First-principles data

[r²SCAN+rVV10] a free-standing (-111) film of 3 cation layers cut from monoclinic (P21/c) Hf0.5Zr0.5O2, Hf and Zr in alternate planes, with 4 × (O replaced by 2 F) on each face per 44 Å² cell (remark: not checked against measurements): surface energy γ (mean of both faces, relative to the crystal and free HF and H2O at 0 K) = -1.1 J m⁻², E − E_ref (ref.: bulk monoclinic P21/c with isolated HF and H2O at 0 K) = -511.9 meV per cation, reaction energy relative to the bare film per O replaced by 2 F, consuming HF and releasing H2O (negative if favorable) = -1.747 eV, absolute value of the vacuum-level discontinuity across the film = 0.02 eV, change in ionization potential relative to the bare film (from the bulk VBM, averaged over both surfaces) = 2.56 eV
[LDA on r²SCAN+rVV10 geometries] free-standing ZrO2 slab (parent phase: monoclinic P21/c, orientation: (010), cation layers: 6), 1 O replaced by 2 F apiece on each surface per 27 Å² cell (remark: not checked against measurements): surface energy γ (mean of both faces, relative to the crystal and free HF and H2O at 0 K) = 0.3 J m⁻², E − E_ref (ref.: bulk monoclinic P21/c with isolated HF and H2O at 0 K) = 72.0 meV per cation, reaction energy relative to the bare film per O replaced by 2 F, consuming HF and releasing H2O (negative if favorable) = -2.211 eV, absolute value of the vacuum-level discontinuity across the film = 0.00 eV
[r²SCAN+rVV10] unsupported (101) nanosheet comprising 5 cationic layers of t-HfO2 (P42/nmc), indices based on a 3.6 × 3.6 × 5.2 Å unit cell, F substituted for 4 O per 45 Å² on each face, 2 F per O removed (remark: not checked against measurements; it may have no barrier to the lower form; only metastable): surface energy γ (mean of both faces, relative to the crystal and free HF and H2O at 0 K) = -1.0 J m⁻², E − E_ref (ref.: bulk monoclinic P21/c with isolated HF and H2O at 0 K) = -137.6 meV per cation, reaction energy relative to the bare film per O replaced by 2 F, consuming HF and releasing H2O (negative if favorable) = -1.749 eV, relative energy (vs. this slab's lowest-energy structure found) = 66 meV per cation, absolute value of the vacuum-level discontinuity across the film = 0.00 eV, change in ionization potential relative to the bare film (from the bulk VBM, averaged over both surfaces) = 2.11 eV